Q: What does r²SCAN with HSE06 band edges give for Al on Si's site in BaCa2Si3O9 (P-1) (site 2i at 0.38 0.4 0.78) (remark: further charges may be stable)?
A: The no. of unpaired e⁻ (charge 0) is 1 and the no. of unpaired e⁻ (charge -1) is 0.00.

Task: estimate the r²SCAN with HSE06 band edges result for Hf-site Al in cesium hafnium fluoride (Cs2HfF6) (P-3m1) (remark: further charges may be stable).
Answer: no. of unpaired e⁻ (charge 0) 1 and no. of unpaired e⁻ (charge -1) 0.00

Q: What does r²SCAN with HSE06 band edges give for Br on S's site in RhSnS (P21/c) (remark: further charges may be stable)?
A: The no. of unpaired e⁻ (charge +1) is 0.00 and the no. of unpaired e⁻ (charge 0) is 1.

Q: What does r²SCAN with HSE06 band edges give for Zn-site Li in strontium zinc palladium oxide (Sr3ZnPdO6) (R-3c) (remark: further charges may be stable)?
A: The no. of unpaired e⁻ (charge 0) is 1 and the no. of unpaired e⁻ (charge -1) is 0.00.

Q: What does r²SCAN with HSE06 band edges give for antisite N on the Si sublattice in BaSi7N10 (Pc) (site 2a at 0.42 0.03 0.34) (remark: further charges may be stable)?
A: The no. of unpaired e⁻ (charge +1) is 0.00, the no. of unpaired e⁻ (charge -1) is 0.00, the no. of unpaired e⁻ (charge -2) is 1 and the no. of unpaired e⁻ (charge -3) is 2.

Task: estimate the r²SCAN with HSE06 band edges result for Nb-site W in magnesium niobium oxide (Mg3Nb2O8) (Cmce).
Answer: no. of unpaired e⁻ (charge +1) 0.00, no. of unpaired e⁻ (charge 0) 1, no. of unpaired e⁻ (charge -1) 0.00, no. of unpaired e⁻ (charge -2) 1 and no. of unpaired e⁻ (charge -3) 0.00

Q: What does r²SCAN with HSE06 band edges give for Lu-site Zr in M'-TaLuO4 (P2/c)?
A: The no. of unpaired e⁻ (charge +1) is 0.00, the no. of unpaired e⁻ (charge 0) is 1 and the no. of unpaired e⁻ (charge -1) is 0.00.

Q: What does r²SCAN with HSE06 band edges give for Mg-site Li in 1:2 ordered perovskite Ta2MgBa3O9?
A: The no. of unpaired e⁻ (charge +2) is 1, the no. of unpaired e⁻ (charge +1) is 0.00, the no. of unpaired e⁻ (charge 0) is 1 and the no. of unpaired e⁻ (charge -1) is 0.00.

Q: What does r²SCAN+rVV10 with HSE06 band edges give for Ba-site La in barium indium selenide (BaIn2Se4) (Fddd) (site 8a at 0.12 0.12 0.12) (remark: further charges may be stable)?
A: The no. of unpaired e⁻ (charge +1) is 0.00 and the no. of unpaired e⁻ (charge 0) is 1.

Q: What does r²SCAN with HSE06 band edges give for Cu-site Mg in BeCu2SiS4 (I-42m)?
A: The no. of unpaired e⁻ (charge +1) is 0.00, the no. of unpaired e⁻ (charge 0) is 1 and the no. of unpaired e⁻ (charge -1) is 0.00.

Q: What does r²SCAN+rVV10 with HSE06 band edges give for an interstitial H atom in silver copper niobium selenide (AgCu2NbSe4) (P-42m)?
A: The no. of unpaired e⁻ (charge +1) is 0.00, the no. of unpaired e⁻ (charge 0) is 1 and the no. of unpaired e⁻ (charge -1) is 0.00.

Task: estimate the r²SCAN+rVV10 with HSE06 band edges result for a Zn vacancy in In2ZnSe2S2 (P1) (remark: further charges may be stable).
Answer: no. of unpaired e⁻ (charge +2) 0.00, no. of unpaired e⁻ (charge 0) 0.00, no. of unpaired e⁻ (charge -1) 1 and no. of unpaired e⁻ (charge -2) 0.00